First-principles data

r²SCAN run on La1 Ni5 Si2 (Immm) finished: hyperbolic bandwidth = 0.00 eV, ⟨ε2^inter⟩ (800–2500 nm) = 45